First-principles data

Compound	Space group	Case	Functional	Remark	Work function [eV]
IrRhNi2 (100) surface	I-4m2, no. 119	7.2 Å film	DFT (LDA)	-	5.5
AuO (001) surface	C2/c, no. 15	10.2 Å film	DFT-HSE06	-	6.0
Mg2InN (11-20) surface	R-3m, no. 166	6.4 Å film	TM	-	3.7
YPd2Si	P63/mmc	(10-10) surface, 14.7 Å film	r²SCAN+D3(BJ)-ATM	-	3.5
CoCu2 (110) surface	P2/m, no. 10	8.5 Å film	DFT-PBEsol	-	4.7
CoSe	R-3m	sheet, 4 layers	rMS-RPBEl	-	4.3
Sc2Ag2Al (110) surface	Cmmm, no. 65	8.4 Å film	vdW-DF3-opt1	-	3.4
SrLaGa2	P21/m	(010) surface, 6.5 Å film	r²SCAN+SOC	-	2.9
Fe3Al	I4/mmm	(100) surface, 6.0 Å film	DFT-HSE06	doubtful: the run may have ended in a false, metastable or unconverged electronic or spin state	4.5
Fe4CoGa (110) surface	P4/mmm, no. 123	8.1 Å film	DFT-PBEsol	-	4.9
Fe2CuAl3	-	(110) slab, about 8 Å thick, with Mn for the outermost Cu	HSE12s	doubtful	4.5
AuSnSb (001) surface	P213, no. 198	13.3 Å film	DFT-HSE06	-	4.4
SrPd4Si4	-	(100) slab, about 8 Å thick (on the ordered crystal's own axes)	DFT-PBEsol	-	4.2
PtAl3 (110) surface	Pnma, no. 62	7.6 Å film	r²SCAN+rVV10	-	4.3
V5Cr3	-	(110) slab, about 8 Å thick	DFT-PBEsol	-	4.8
AgCuIn2Bi2 (110) surface	F222, no. 22	7.2 Å film	DFT-r2SCAN	-	4.2